With r2SCAN, we obtain for Ba6RhPdAu2 (space group R3) a shear modulus μ of 8.8 GPa, a Young's modulus (Y) of 23.4 GPa, a Poisson's ratio ν of 0.33, a D_calc of 5.78 g/cc, a bulk modulus of 22.9 GPa and a universal elastic anisotropy index of 0.20.
Calculations on monoclinic Ir4 O15 Sr7 (space group P21) with r2SCAN yield a VB1–VB2 splitting of 0.00 eV.
With r2SCAN, we obtain for Ni12Ga3Si (space group P4/mmm) (remark: metallic, and in good metals electrons carry most of the heat) a K/μ of 2.14, a P-wave velocity VP of 6.19 km s⁻¹, a shear wave velocity of 3.32 km s⁻¹, an average acoustic velocity of 3.71 km s⁻¹, a Debye characteristic temperature of 498 K and an amorphous limit of the lattice thermal conductivity of 1.5 W/m-K.
With r2SCAN, we obtain for tetragonal Ga3 Ta1 (space group I4/mmm) an incompressibility of 144 GPa.
Calculations on orthorhombic Ga1 Ge1 Sc1 Zn1 (space group Pmmm) with r2SCAN yield a calculated band gap of 0.00 eV.
With r2SCAN, we obtain for orthorhombic Au1 La4 Ni3 (space group Pmm2) an incompressibility of 62 GPa.
Calculations on rhombohedral Ce1 Na3 Pu3 S8 (space group R-3m) with r²SCAN+rVV10 yield a saturation magnetisation μ_0M_s of 0.47 T.
Calculations on Cs3SrCd2F9 (space group P-3m1) with r2SCAN yield an average net Bader charge per Cs atom of 0.91 e, an average net Bader charge per Sr atom of 1.69 e, an average net Bader charge per Cd atom of 1.49 e and an average net Bader charge per F atom of -0.82 e.
Calculations on monoclinic Ag3 F6 I2 U1 (space group C2/m) with r²SCAN+U yield a valence band edge splitting ΔEv between spin channels of 0.00 eV and a CBM offset between the two spin channels of 0.06 eV.
Calculations on Y3Pd3Ga2 (space group Cmcm) with r2SCAN yield an Y 4d PDOS per atom integrated over occupied states of 1.9, a DOS-weighted average of E − EF over occupied Y 4d states of -2.15 eV, a Pd 4d PDOS per atom integrated over occupied states of 9.3, a DOS-weighted average of E − EF over occupied Pd 4d states of -3.43 eV, a Ga 4s PDOS per atom integrated over occupied states of 1.2 and a DOS-weighted average of E − EF over occupied Ga 4s states of -6.68 eV.
With HSE06, we obtain for monoclinic Au2 Ba1 Ge1 S2 Te2 (space group C2) a calculated direct band gap of 1.29 eV and a calculated fundamental gap including spin–orbit effects of 1.26 eV.
With HSE06, we obtain for NaGaTeSe (space group Cc) a calculated direct band gap of 2.59 eV, a calculated fundamental gap including spin–orbit effects of 2.46 eV and a calculated lowest direct bandgap including spin-orbit interaction of 2.46 eV.